At the DFT (r2SCAN) level, spinel ZnGa2O4 (Fd-3m) shows a net magnetic moment of 0.00 μB/atom. At the r2SCAN+U level, CaUMoO6 (P-1) shows a net magnetic moment of 0.22 μB/atom. According to DFT (r2SCAN), LiMnCuGe (F-43m) has a net magnetic moment of 0.00 μB/atom. At the optB86b-vdW level, Ta3TeSe5 (Cm) shows a net magnetic moment of 0.00 μB/atom. At the r2SCAN+rVV10 level, Bi2Sn2Te2S3 (P-3m1) shows a net magnetic moment of 0.00 μB/atom. According to DFT (r2SCAN), FeCo2Rh (Fm-3m) has a net magnetic moment of 1.97 μB/atom. According to r2SCAN+rVV10, Rb2LiLaBr6 (Fm-3m) has a net magnetic moment of 0.00 μB/atom. At the r2SCAN+rVV10 level, KMnTaCl7 (P42/mmc) shows a net magnetic moment of 0.00 μB/atom. According to DFT (r2SCAN), CsRbCrO4 (P3m1) has a net magnetic moment of 0.00 μB/atom. According to DFT-PBE, ScMn2P2 (I4/mmm) has a net magnetic moment of 0.00 μB/atom. According to DFT (r2SCAN), NaAu2Si2 (I4/mmm) has a net magnetic moment of 0.00 μB/atom. At the DFT (r2SCAN) level, SrAl2Si2 (I4/mmm) shows a net magnetic moment of 0.00 μB/atom.